First-principles data

formula  space group  system  method  result
Mg2Cu3SbO6  R-3c, #167  biaxially strained by -2.4% in the (10-10) plane, cell otherwise fixed  r2SCAN  average nearest-neighbor distance 1.857 Å; shortest Cu–neighbor distance in the first coordination shell 1.807 Å; d_max from Cu to its first coordination shell 1.807 Å
Ti3VO8  C222  -2.25% biaxial strain in the (100) plane, other dimensions held  r2SCAN  average nearest-neighbor distance 1.898 Å; d_max from O to its first coordination shell 1.969 Å